First-principles data

| Crystal | Space group | Functional | Energy relative to the C222 phase [meV/atom] |
|---|---|---|---|
| InSn | Pm-3m | SevenNet-0 (machine-learned potential) | -0.17 |
| zinc-blende SiSn | - | r²SCAN | -280.1 |